Simulation summary

Task: estimate the r²SCAN result for the (10-10) surface of La3BiSe2 in P-3m1 (3.8 Å film).
Answer: mean nearest-neighbour distance 2.924 Å, vertical distance between the film's topmost and bottommost nuclei 3.289 Å and minimum nearest-neighbour distance 2.850 Å

Task: estimate the r²SCAN result for the (110) surface plane of GaCuPdIr in F-43m, cubic (8.4 Å film).
Answer: mean nearest-neighbour distance 2.545 Å, vertical distance between the film's topmost and bottommost nuclei 6.529 Å and minimum nearest-neighbour distance 2.508 Å

Q: What does GGA-PBEsol give for a (101) film of Ag6Al (about 9 Å thick ({771} on the underlying cubic axes), with Cu for the outermost Ag)?
A: The mean nearest-neighbour distance is 2.669 Å, the thickness excluding van der Waals radii is 7.404 Å and the nearest-neighbor distance between a substituted site and the rest of the film is 2.433 Å.

Task: estimate the r²SCAN result for the (11-20) surface plane of RhKF6 in R-3, rhombohedral (7.5 Å film).
Answer: mean nearest-neighbour distance 1.973 Å, vertical distance between the film's topmost and bottommost nuclei 6.588 Å and minimum nearest-neighbour distance 1.846 Å

Q: What does GGA-PBEsol give for the (110) surface plane of AuMn2Zr3 in P4/mmm, tetragonal (4.5 Å film)?
A: The mean nearest-neighbour distance is 2.406 Å, the vertical distance between the film's topmost and bottommost nuclei is 2.711 Å and the minimum nearest-neighbour distance is 2.299 Å.

Task: estimate the r²SCAN result for the (10-10) surface of Sc2ZrN3 in P-3m1 (5.5 Å film).
Answer: mean nearest-neighbour distance 2.045 Å, vertical distance between the film's topmost and bottommost nuclei 4.157 Å and minimum nearest-neighbour distance 2.009 Å

Q: What does r²SCAN give for the (110) surface of MgTaIrZn in F-43m (13.3 Å film)?
A: The mean nearest-neighbour distance is 2.651 Å, the vertical distance between the film's topmost and bottommost nuclei is 11.77 Å and the minimum nearest-neighbour distance is 2.557 Å.

Task: estimate the GGA-PBEsol result for a slab cut parallel to the (110) plane of Zn4Ag3Pt (about 8 Å thick, with In for the outermost Ag).
Answer: mean nearest-neighbour distance 2.669 Å, thickness excluding van der Waals radii 7.294 Å and nearest-neighbor distance between a substituted site and the rest of the film 2.810 Å

Task: estimate the r²SCAN result for the (110) surface plane of In4AgLa5 in P4/mmm, tetragonal (5.2 Å film).
Answer: mean nearest-neighbour distance 3.258 Å, vertical distance between the film's topmost and bottommost nuclei 3.535 Å and minimum nearest-neighbour distance 3.053 Å

Q: What does GGA-PBEsol give for the (0001) surface plane of Ga4Mn3 in R-3m, rhombohedral (6.5 Å film)?
A: The mean nearest-neighbour distance is 2.505 Å, the vertical distance between the film's topmost and bottommost nuclei is 5.126 Å and the minimum nearest-neighbour distance is 2.462 Å.

Task: estimate the GGA-PBEsol result for a slab cut parallel to the (001) plane of Cu4Pt (about 7 Å thick, with Co for the outermost Cu).
Answer: mean nearest-neighbour distance 2.419 Å, thickness excluding van der Waals radii 5.508 Å and nearest-neighbor distance between a substituted site and the rest of the film 2.472 Å

Task: estimate the rVV10 result for a 2D sheet of CuFeO in P4/nmm, tetragonal (2 layers) (remark: not the ground state).
Answer: mean nearest-neighbour distance 2.141 Å, thickness excluding van der Waals radii 14.82 Å and average layer spacing d_avg 8.488 Å

Q: What does GGA-PBEsol give for the (110) surface plane of ZnPdBaSb2 in P4/nmm, tetragonal (7.1 Å film)?
A: The mean nearest-neighbour distance is 2.832 Å, the vertical distance between the film's topmost and bottommost nuclei is 4.992 Å and the minimum nearest-neighbour distance is 2.600 Å.

Q: What does r²SCAN give for the (010) surface of CsBr3 in Pnma (6.5 Å film)?
A: The mean nearest-neighbour distance is 2.829 Å, the vertical distance between the film's topmost and bottommost nuclei is 3.604 Å and the minimum nearest-neighbour distance is 2.527 Å.

Q: What does GGA-PBEsol give for the (100) surface of SrFeCoSi2 in I-4m2 (9.9 Å film)?
A: The mean nearest-neighbour distance is 2.403 Å, the vertical distance between the film's topmost and bottommost nuclei is 8.282 Å and the minimum nearest-neighbour distance is 2.187 Å.

Q: What does r²SCAN give for the (001) surface plane of SnPd2P in Pnma, orthorhombic (13.6 Å film)?
A: The mean nearest-neighbour distance is 2.449 Å, the vertical distance between the film's topmost and bottommost nuclei is 13.11 Å and the minimum nearest-neighbour distance is 2.280 Å.

Q: What does r²SCAN give for the (110) surface plane of InCuAuY in F-43m, cubic (9.5 Å film)?
A: The mean nearest-neighbour distance is 2.802 Å, the vertical distance between the film's topmost and bottommost nuclei is 8.351 Å and the minimum nearest-neighbour distance is 2.727 Å.

Task: estimate the r²SCAN result for the (100) surface of K2CuVS4 in Fddd (5.3 Å film).
Answer: mean nearest-neighbour distance 2.402 Å, vertical distance between the film's topmost and bottommost nuclei 6.870 Å and minimum nearest-neighbour distance 2.108 Å

Q: What does GGA-PBEsol give for the (0001) surface plane of Pd6Ca2Si in R-3m, rhombohedral (10.1 Å film)?
A: The mean nearest-neighbour distance is 2.445 Å, the vertical distance between the film's topmost and bottommost nuclei is 7.872 Å and the minimum nearest-neighbour distance is 2.279 Å.

Q: What does GGA-PBEsol give for the (110) surface plane of Al4Co2Ru3Nb in P4mm, tetragonal (8.5 Å film)?
A: The mean nearest-neighbour distance is 2.493 Å, the vertical distance between the film's topmost and bottommost nuclei is 6.692 Å and the minimum nearest-neighbour distance is 2.386 Å.

Q: What does r²SCAN give for the (001) surface plane of Ag4Au4Pd in I4/mmm, tetragonal (6.0 Å film)?
A: The mean nearest-neighbour distance is 2.835 Å, the vertical distance between the film's topmost and bottommost nuclei is 4.114 Å and the minimum nearest-neighbour distance is 2.772 Å.

Task: estimate the GGA-PBEsol result for the (001) surface plane of MnVZr2Ge2 in P-4m2, tetragonal (7.1 Å film).
Answer: mean nearest-neighbour distance 2.576 Å, vertical distance between the film's topmost and bottommost nuclei 4.619 Å and minimum nearest-neighbour distance 2.523 Å

Q: What does HSE give for the (100) surface of Ag2SnS2Te in Cmc21 (6.1 Å film)?
A: The mean nearest-neighbour distance is 2.460 Å, the vertical distance between the film's topmost and bottommost nuclei is 4.188 Å and the minimum nearest-neighbour distance is 2.383 Å.

Q: What does r²SCAN give for the (11-20) surface of BaRu2O6 in P-31m (10.6 Å film)?
A: The mean nearest-neighbour distance is 1.952 Å, the vertical distance between the film's topmost and bottommost nuclei is 10.36 Å and the minimum nearest-neighbour distance is 1.685 Å.